DFT results

r²SCAN run on TiCoAs (Pnma, orthorhombic) finished: Ti 3d partial density of states at the Fermi level per eV per Ti atom = 0.21, Co 3d partial density of states at the Fermi level per eV per Co atom = 0.31, As 4s partial density of states at the Fermi level per eV per As atom = 0.001, As 4p partial density of states at the Fermi level per eV per As atom = 0.027
r²SCAN run on Ba3Ga2NbO9 (P-3m1, trigonal) finished: Ba 5d partial density of states at the Fermi level per eV per Ba atom = 0.022, Ga 4s partial density of states at the Fermi level per eV per Ga atom = 0.001, Ga 4p partial density of states at the Fermi level per eV per Ga atom = 0.006, Nb 4d partial density of states at the Fermi level per eV per Nb atom = 0.005, O 2p partial density of states at the Fermi level per eV per O atom = 0.34
r²SCAN run on Ba2Ag3Ga4Al (P-4m2) finished: Ba 5d partial density of states at the Fermi level per eV per Ba atom = 0.61, Ag 4d partial density of states at the Fermi level per eV per Ag atom = 0.075, Ga 4s partial density of states at the Fermi level per eV per Ga atom = 0.044, Ga 4p partial density of states at the Fermi level per eV per Ga atom = 0.68, Al 3p partial density of states at the Fermi level per eV per Al atom = 0.23
r²SCAN run on Ba6Zn5In (Cmmm, orthorhombic) finished: Ba 5d partial density of states at the Fermi level per eV per Ba atom = 0.78, Zn 3d partial density of states at the Fermi level per eV per Zn atom = 0.004, In 5s partial density of states at the Fermi level per eV per In atom = 0.048, In 5p partial density of states at the Fermi level per eV per In atom = 0.80
r²SCAN run on Y3Pd5 (P-62m, hexagonal) finished: Y 4d partial density of states at the Fermi level per eV per Y atom = 0.60, Pd 4d partial density of states at the Fermi level per eV per Pd atom = 0.19
r²SCAN run on Zn3In4 (P6/mmm, hexagonal) finished: Zn 3d partial density of states at the Fermi level per eV per Zn atom = 0.007, In 5s partial density of states at the Fermi level per eV per In atom = 0.12, In 5p partial density of states at the Fermi level per eV per In atom = 0.33
r²SCAN run on Mg9InGa2 (P4/mmm, tetragonal) finished: In 5s partial density of states at the Fermi level per eV per In atom = 0.067, In 5p partial density of states at the Fermi level per eV per In atom = 0.71, Ga 4s partial density of states at the Fermi level per eV per Ga atom = 0.057, Ga 4p partial density of states at the Fermi level per eV per Ga atom = 0.72
r²SCAN run on Y3Ru2Ge2 (Pbcm, orthorhombic) finished: Y 4d partial density of states at the Fermi level per eV per Y atom = 0.38, Ru 4d partial density of states at the Fermi level per eV per Ru atom = 0.41, Ge 4s partial density of states at the Fermi level per eV per Ge atom = 0.015, Ge 4p partial density of states at the Fermi level per eV per Ge atom = 0.23